Computed values

The point defect Al_{Ni} in NiRu2B2 (P4/mbm, no. 127) (1 out of 8) was studied in r²SCAN, where its lattice constant a equals 5.398 Å, its lattice constant c equals 3.332 Å, its mean distance from the doped site to its 4 nearest neighbours equals 2.272 Å and its change in volume per atom equals 0.782 %.

Within r²SCAN, Pd3Au2Al (Cmmm) is found to have a lattice constant a of 4.172 Å, a lattice constant b of 12.54 Å, a lattice constant c of 7.120 Å, a density of 13.20 g/cm³, a mean distance to the nearest neighbour of 2.667 Å and a shortest distance between two atoms of 2.612 Å.

Within r²SCAN, the point defect Cu_{Sc} in NaCl-type ScS (1 out of 16) is found to have a lattice constant a of 5.217 Å, a mean distance from the doped site to its 6 nearest neighbours of 2.588 Å and a change in volume per atom of 0.451 %.

The point defect Be_{Al} in chalcopyrite AlAgSe2 (I-42d, no. 122) (1 out of 8) was studied in r²SCAN, where its lattice constant a equals 5.970 Å, its lattice constant c equals 10.84 Å, its mean distance from the doped site to its 4 nearest neighbours equals 2.242 Å and its change in volume per atom equals -1.947 %.

AlScN2 (Pm, no. 6) was studied in r²SCAN, where its lattice constant a equals 5.812 Å, its lattice constant b equals 3.321 Å and its lattice constant c equals 10.15 Å.

rock-salt TiN (Fm-3m) was studied in r²SCAN, where its lattice constant a equals 4.232 Å. In experiments on it, a = 4.244 Å.

ZnSrB2O5 (C2, no. 5) was studied in r²SCAN, where its lattice constant a equals 6.229 Å, its lattice constant b equals 9.085 Å and its lattice constant c equals 3.809 Å.

Pt3TeS2Se3 (P3m1, no. 156) was studied in r²SCAN+D3(BJ), where its lattice constant a equals 3.715 Å and its lattice constant c equals 15.71 Å.